First-principles data

crystal, space group, case, theory, remark, result
SrSnO2, Pmmn, -, r2SCAN+rVV10, -, ρ 4.82 g/cm3; energy above the lowest-energy combination of other phases 187 meV per atom; cohesion energy 4.97 eV per atom
Cu2CdGeTe4, I-42m, -, r²SCAN, -, computed smallest valence-to-conduction band separation at the same k-point 0.16 eV
(10-1)-oriented DyPt3Si2 surface, #12, -, r²SCAN, -, surface energy per unit area 1.5 J/m2
CoNi7Si8, #6, -, r²SCAN, -, average energy of a set of vacancies 1.43 eV
CoCuSb2, P-3m1, -, r²SCAN, -, ρ 8.51 g/cm3; energy above the lowest-energy combination of other phases 92 meV per atom; cohesion energy 3.41 eV per atom; total density of states (TDOS) at EF 0.64 per eV per atom
(100)-oriented Ge2Ti3 surface, #127, -, r²SCAN, -, surface energy per unit area 1.9 J/m2
Ba5P4, #62, -, r²SCAN, -, electronic part of the relative permittivity at the r²SCAN level 8.34
FeZn6, C2/m, -, r²SCAN, -, ρ 7.57 g/cm3; energy above the lowest-energy combination of other phases 43 meV per atom; cohesion energy 1.90 eV per atom; total density of states (TDOS) at EF 0.29 per eV per atom
Ge2MgNiO6, #15, -, r2SCAN+U, -, ρ 4.98 g/cm3; energy above the lowest-energy combination of other phases 13 meV per atom
(010)-oriented O9Ru3Sr surface, #11, -, r²SCAN, -, work function 5.1 eV
half-Heusler BiNiSc, -, -, HSE, -, computed smallest valence-to-conduction band separation at the same k-point 1.33 eV
Ba2S4V, #11, -, "r2SCAN, with faces that a learned potential relaxed and DFT didn't", -, "E_f (5 nm NP, from slabs relaxed by MLIP, not DFT) -1.789 eV per atom"
ordered Ga0.875Al0.125As, #216, -, HSE06 with spin-orbit coupling, -, spin–orbit lowering of the HSE06 gap Eg 0.12 eV
Ga3VO6, Ia-3, -, r2SCAN+U, -, volume per atom 10 A^3/atom
Mg5Rh3, #139, -, r²SCAN, -, ρ 5.63 g/cm3; energy above the lowest-energy combination of other phases 22 meV per atom; cohesion energy 3.53 eV per atom; total density of states (TDOS) at EF 0.28 per eV per atom
NiS4Zr2, #12, -, r²SCAN, -, formation energy per atom -1.5 eV per atom
Li2Ni3Zn4, #164, -, r²SCAN, -, minimum swap energy ΔE_swap over pairs of unlike atoms 0.14 eV
Ca3Pd4Bi8, Pbam, interstitial Cd, r2SCAN+rVV10, "with one Pd atom pushed out of its site, with the framework broken", binding energy of a single interstitial Cd atom -0.83 eV
AlC4Sc3, #71, -, r²SCAN, -, computed bandgap 0.0 eV
As2BaGa2, #14, -, r²SCAN, -, K0 43 GPa
CaO8Si3Zn, #2, H interstitial, "derived from HSE06, and from the study of a defect (r2SCAN, against HSE06's band edges)", -, defect formation energy of hydrogen in the +1 charge state at the hydrogen donor transition level 2.13 eV
GdIn, P4/mmm, (110) surface, r²SCAN, -, work function 3.3 eV
PdIn6Sn2, Amm2, -, r²SCAN, -, ρ 7.65 g/cm3; cohesion energy 2.90 eV per atom; total density of states (TDOS) at EF 0.43 per eV per atom
As4CdGa2Sn, #121, -, GGA-PBEsol, -, formation energy per atom -0.2 eV per atom